formula; space group; case; theory; remark; isotropic ²⁷Al hyperfine coupling a [MHz]; axial ²⁷Al hyperfine coupling b (A∥ = a + 2b) [MHz]
wurtzite AlN; P63mc; C on N's site next to Hf on Al's site, charge -1, spin 1/2, about Cs symmetry, nucleus: Al with 4 N at 1.85 to 1.90 Å, 3.2 Å from the atom with the most spin, mean of 2 alike; HSE06; the isotropic part lacks core polarization; 22.1; 1.12
alpha-Al2O3; R-3c; Nb on Al's site, charge -1, spin 3/2, about C3 symmetry, nucleus: Al with 6 O at 1.81 to 1.98 Å, 3.55 Å from the atom with the most spin, mean of 3 alike; HSE06; the isotropic part lacks core polarization; 6.56; 0.57